First-principles data

According to PBE0-D3(BJ), the gas-phase reaction SiHMe3 + NH3 → SiHMe2(NH2) + CH4 has an absolute wavenumber of the transition state's imaginary normal mode of 982 cm^-1, a d(N-H) of the breaking bond in the transition state of 1.141 Å, a d(Si-C) of the breaking bond in the transition state of 2.433 Å, a forming C-H bond length in the transition state of 1.591 Å and a forming Si-N bond length in the transition state of 1.890 Å.
According to r2SCAN-D4//ωB97X-D3(BJ), the gas-phase dissociative ionization e⁻ + Mo(cod)(CO) → Mo(CO)⁺ + cod + 2 e⁻ (cod: 1,5-cyclooctadiene) (remark: not checked against measurements) has a thermochemical threshold Eth(0 K) of 9.46 eV.
At the HISS + transition-state theory with r2SCAN prefactors level, hydrogen interstitial (H_i) in amorphous In-Ga oxide with In:Ga = 1:5 (180-atom sample no. 2) (remark: a learned potential made the glass; the activation energy is too high, to judge by measurements) shows a diffusion activation energy of the defect (charge state +1, 100–400 °C) of 1.22 eV and a log10 of the diffusion pre-exponential factor D0 in cm²/s, charge state +1, 100 to 400 °C of -2.6.
According to scalar-relativistic r2SCAN, a free pair of neutral boron and tantalum atoms (lowest electronic state found, classical scattering by the repulsive part of the potential, by centre-of-mass energy) (remark: not checked against measurements) has a σm at 100 eV of 2.48 Å², a σm at 300 eV of 1.46 Å², a σm at 1000 eV of 0.703 Å² and a σm at 3000 eV of 0.321 Å².
At the transition-state theory on optB88-vdW//r2SCAN+rVV10 level, the reaction O-H* + SiMe3Cl → O-SiMe3* + HCl (SiMe3Cl = chlorotrimethylsilane) on methylated a-SiO2 representing SiOCH, with surface densities of 2.8 nm⁻² for Si-CH3 and 1.4 nm⁻² for OH (1.45 nm² cell, gas at 10 Pa) (remark: r2SCAN+rVV10 missed its lab check on sticking probabilities; one patch of a glass that a learned potential made; the slab may have a lower form) shows a log10 of the net rate per site in s⁻¹ at 150 °C, ignoring competing reactions of -8.0, a log10 of the net rate per site in s⁻¹ at 250 °C, ignoring competing reactions of -6.6, a log10 of the net rate per site in s⁻¹ at 350 °C, ignoring competing reactions of -5.6 and a log10 of the net rate per site in s⁻¹ at 450 °C, ignoring competing reactions of -4.9.
At the ωB97M-V//ωB97X-D3(BJ) level, the gas-phase dissociation Ni(PMe3)⁻ (in loosely held pieces) → Ni⁻ + PMe3 (remark: not checked against measurements; unsure, as CCSD(T) disagrees; the double hybrid and the other functionals disagree) shows a reaction energy for dissociation at 0 K of 0.26 eV.
At the r2SCAN+rVV10//rev-vdW-DF2 level, the reaction H2O* + O* → 2 OH* on Ru/Si-terminated CsCl-type RuSi(110) (remark: not checked against measurements) shows a reaction energy with each species adsorbed separately of 0.05 eV.
According to r2SCAN + Landauer transport, the hcp Ti (31-41) twin boundary (remark: this method missed its lab check; may depend on the cell's size) has a specific resistance for spin-up electrons of 6.85 fΩ m² and a spin-down areal resistance of 6.63 fΩ m².
According to r2SCAN+rVV10 on r2SCAN geometries, an added Au atom in a-As2Se3 (charge +3, Fermi level at mid-gap, mean over cells' lowest sites) (remark: not checked against measurements; a learned potential made the glass; the guest binds to a flaw of the glass in some cells) has a formation energy with μ_Au = E(bulk Au) of 2.10 eV and a formation energy with μ_Au set to the energy of an isolated Au atom of -1.72 eV.
According to transition-state theory on rev-vdW-DF2//r2SCAN+rVV10 (no better than guessing on published processes), the initial uptake of tetrakis(tert-butoxo)hafnium with no inhibitor on Cu2O(100) with 5.6 bridging OH per nm² (a model of copper's native oxide) versus amorphous HfO2 with 6.7 OH per nm² (precursor at 10 Pa) (remark: this method missed its lab check on sticking probabilities; first steps on ideal surfaces, not a film's selectivity; one patch of a glass that a learned potential made; this approach missed its lab check on selectivity) has a lg of the uptake rate on surface-oxidised Cu relative to that on HfO2, at 150 °C of -2.8, a lg of the uptake rate on surface-oxidised Cu relative to that on HfO2, at 250 °C of -4.2 and a lg of the uptake rate on surface-oxidised Cu relative to that on HfO2, at 350 °C of -4.8.
At the r2SCAN+rVV10 level, a surface Si atom (bonded to 3 Si, and to Zr of the adsorbate; level with the adsorbate-free surface's top heavy atom) beside the adsorbed product of the step Si-H* + ZrCl4 → Si-ZrCl3* + HCl on H-terminated Si(100)-(2×1) (one H per dimer atom) (coverage 0.85 per nm²) (remark: the product may have lower forms) shows a minimum Si–Si bond length of 2.36 Å, an upper end of the Si–Si bond-length range of 2.43 Å and an interatomic distance of the Si-Zr bond (substrate to adsorbate) of 2.68 Å.
According to DFT (LDA), polar orthorhombic (Pca21) ZrO2 with La on 6.25% of the cation sites and compensating vacancies on 1.56% of the O sites, with the dopants filling adjacent cation planes in turn, normal to the polar phase's b axis (stress-free, Zr30La2O63 cell, uniform polarization reversal with oxygen crossing the cation planes, through Pbcm) (remark: the same calculation in r2SCAN+rVV10 missed its lab check; real films switch at far lower fields) has an ideal coercive field from the steepest point of the switching energy profile, forward of 16.0 MV/cm and an Ec,int from the path's maximum slope, backward direction of 16.1 MV/cm.
At the vdW-DF2 level, the WF6 adsorption complex on clean W(110) (coverage 0.88 per nm², intact) (remark: at best metastable, as a reacted form is lower in r2SCAN+rVV10) shows a min. d(F–W), adsorbate F to surface W of 2.16 Å.
According to LC-ωPBE-D3(BJ)/SMD//B3LYP-D4, the aqueous cleavage of the Si-H bond of Si(OSiH3)3-H (a cluster model of silicon's native oxide) by HF with H3O⁺ (3 further explicit waters, etchant at 1 mol/L, its parts already together, associative path) (remark: this method missed its lab check; the change with temperature is unreliable) has a log10 of the per-bond transition state theory rate in s⁻¹ at 80 °C with 1 M preformed etchant complex of -4.0.
At the r2SCAN+rVV10 level, wurtzite AlN with Lu on 8.33% of the cation sites ((0001) film at +2% biaxial strain, one quasi-random Al44Lu4N48 cell) (remark: not checked against measurements) shows a static relative permittivity εr normal to c at constant strain of 8.54 and a clamped static relative permittivity along the c axis of 10.52.
According to PBEsol + defect scattering theory, substitutional Si (Si_Y) in the off-centre configuration in YSi (yttrium monosilicide) (space group Cmcm, #63) (remark: not checked against measurements) has an isotropic average of the dilute-limit defect resistivity per at.% of 46.8 μΩ cm per at.%.
According to hybrid DFT (HSE06), H replacing O in polar orthorhombic zirconia (on the 4a site with 3 Zr + 1 O neighbours at a mean 2.23 Å) (remark: this charge state isn't settled) has a dNN(H–Zr) at q = -2 of 2.01 Å, a hydrogen displacement from the lattice site in the -2 charge state of 0.44 Å, a dNN(H–Zr) at q = -3 of 2.00 Å and a hydrogen displacement from the lattice site in the -3 charge state of 0.45 Å.
At the rev-vdW-DF2 level, P replacing one S atom in an isolated Janus WSSe monolayer of 2H type shows a charge state with the lowest formation energy at midgap EF of -1 e.
According to r2SCAN with a full core hole, an O atom (neighbours Zn at 1.85 Å (which has 4 O), Ga at 1.85 Å (4 O), Ga at 1.88 Å (4 O)) in amorphous oxide with a metal composition of In:Ga:Zn = 1:3:2 (defect-free, quenched sample 4, 1 eV broadening, energy scale calibrated to ZnO's measured peak) (remark: such values missed their lab check; a learned potential made the glass) has an onset energy of the oxygen K-edge NEXAFS spectrum at the 0.25 Mb level of 532.91 eV, a normalized first moment of the O K-edge XAS spectrum over 528–548 eV of 538.92 eV, an O K-edge NEXAFS peak position (1st of 2) of 534.9 eV and an O K-edge XAS peak position (peak 2 of 2) of 547.3 eV.
At the PBE0-D3(BJ)//ωB97X-D3(BJ) level, the gas-phase dissociative electron attachment e⁻ + GeCl2(NHMe2) → GeCl(NHMe2) + Cl⁻ (remark: not checked against measurements) shows a thermochemical threshold Eth(0 K) of 0.63 eV.
At the harmonic transition-state theory on RPBE//rev-vdW-DF2 level, the surface reaction SiH3N(C(CH3)(NCH3))(CH3)(ads) → Me-amd(ads) + SiH3(ads) on Ru(10-15) (Me-amd: N,N'-dimethylacetamidinate) (remark: it probably has a faster way to split; further bonds break past the saddle) shows a log10 of the rate constant of the forward reaction in s⁻¹ at 200 °C of 5.0, a log10 of the rate constant of the forward reaction in s⁻¹ at 300 °C of 6.5, a log10 of the rate constant of the forward reaction in s⁻¹ at 400 °C of 7.5, a log10 of the reverse rate constant in s⁻¹ at 300 °C, per site at unit coverages of -1.0 and a reactive sticking coefficient at 300 °C (log10) of 0.0.
At the rev-vdW-DF2 level, the elementary step Ta(C2H5)Br4(ads) + H(ads) → TaBr4(ads) + C2H6(ads) on the Al-terminated (110) surface of Al3Ta shows a Ta–C distance in the transition state, breaking bond of 2.51 Å, a C-H bond length in the transition state (forming bond) of 1.41 Å, an imaginary frequency of the transition state (magnitude, rigid slab) of 740 cm^-1, a transition-state net Bader charge of the adsorbate of -1.81 e and a ΔZPE‡ (forward) of 0.01 eV.
At the DFT-PBEsol level, a Ge interstitial defect in 3C-silicon carbide (space group F-43m, #216) (in the lowest form on its migration path) (remark: not checked against measurements) shows a lowest eigenvalue of the elastic dipole tensor in charge state +4, with the Fermi level at the VBM (positive for lattice expansion) of 17.4 eV, a median eigenvalue of Pij for q = +4 and EF = Ev (positive = lattice expansion) of 18.4 eV and an elastic dipole tensor, max. principal value (q = +4, EF at VBM, > 0 for expansion) of 18.8 eV.
At the PBE0-D3(BJ)//ωB97X-D3(BJ) level, the gas-phase dissociative ionization e⁻ + B(OH2) → B + H2O⁺ + 2 e⁻ (remark: not checked against measurements; the neutral has a lower form) shows a thermochemical threshold Eth(0 K) of 12.76 eV.